DFT results

* bare Ir(111), etch step HBr(g) → Br (on 3 Ir) + H (on 1 Ir) (HBr breaking its H-Br bond), 1.02 nm² cell: RPBE//r2SCAN+rVV10 (remark: not checked against measurements) E(lowest product found) − E(separated reactants) for the same dissociation (product bonding may differ from the equation) -0.96 eV
* clean Ta(110) slab, etch step HBr(g) → Br (on 3 Ta) + H (on 3 Ta) (HBr breaking its H-Br bond), 1.23 nm² cell: rev-vdW-DF2//r2SCAN+rVV10 (remark: not checked against measurements) E(lowest product found) − E(separated reactants) for the same dissociation (product bonding may differ from the equation) -3.62 eV